Simulation summary

GW (G0W0@r²SCAN) predicts that S on the Cl site (S_Cl) in Cs2TiF4Cl2 (space group No. 12) (site fraction 1/8) has a theoretical E_LUMO − E_HOMO of 3.759 eV.
rMS-RPBEl predicts that KTlTe5 (space group Cm) has a theoretical E_LUMO − E_HOMO of 0.136 eV.
hybrid DFT (HSE06) gives a neutral Pd vacancy (6-fold site) in Pd3ZnO6 (space group Cmmm) (40-atom cell) a theoretical E_LUMO − E_HOMO of 0.500 eV, a net μ_spin per cell of 4 Bohr magnetons and a largest on-site spin moment of 0.584 Bohr magnetons.
hybrid DFT (HSE06) predicts that S on the N site (S_N) (site 1 of 3) in In2NP (space group No. 156) (site fraction 1/9) has a theoretical E_LUMO − E_HOMO of 0.000 eV.
TM predicts that In6N5As (space group No. 156) has a theoretical E_LUMO − E_HOMO of 0.000 eV.
DFT (r2SCAN) predicts that neutral interstitial Te (Te_i) in CuHgInTe3 (space group No. 8) (simulation box of 36 atoms) has a theoretical E_LUMO − E_HOMO of 0.129 eV.
HSE06+D3(BJ) gives Cl substituting for Se (3-fold site) in laitakarite (Bi4Se3) (space group R-3m) (1 in 12) a theoretical E_LUMO − E_HOMO of 0.000 eV.
rVV10 predicts that W4STe7 (space group No. 156) has a theoretical E_LUMO − E_HOMO of 0.043 eV.
HSE06+D3(BJ) gives a neutral Te antisite on the Sc site (Te_Sc) (site 2 of 2) in Sc2Bi3SbTe9 (space group No. 1) (simulation box of 30 atoms) a theoretical E_LUMO − E_HOMO of 0.000 eV.
hybrid DFT (HSE06) gives Pt substituting for Na in RbNaS (space group P4/nmm) (1 in 8) a theoretical E_LUMO − E_HOMO of 1.445 eV, a net μ_spin per cell of 1 Bohr magnetons and a largest on-site spin moment of 0.568 Bohr magnetons.
hybrid DFT (HSE06) predicts that Ge on the Al site (Ge_Al) in chalcopyrite CuAlS2 (site fraction 1/8) has a theoretical E_LUMO − E_HOMO of 0.000 eV.
DFT-PBEsol gives S on the P site (S_P) (site 1 of 2) in In3NPAs (space group No. 8) (site fraction 1/6) a theoretical E_LUMO − E_HOMO of 0.000 eV.
optB88-vdW gives S on the Te site (S_Te) (site 1 of 6) in Sc2Te3 (space group No. 2) (site fraction 1/24) a theoretical E_LUMO − E_HOMO of 0.196 eV.
M05-2X predicts that Nb substituting for Zr in MgZrF6 (space group Fm-3m) (1 in 4) has a theoretical E_LUMO − E_HOMO of 6.039 eV, a net μ_spin per cell of 1 Bohr magnetons and a largest on-site spin moment of 0.823 Bohr magnetons.
AM05 predicts that S substituting for P (site 3 of 3) in In7NP6 (space group Cm) (1 in 12) has a theoretical E_LUMO − E_HOMO of 0.000 eV.
DFT-PBEsol predicts that a neutral Se vacancy (next to 5 Pb and 1 Sn) in Pb3SnSe4 (space group I4/mmm) (32-atom cell) has a theoretical E_LUMO − E_HOMO of 0.000 eV.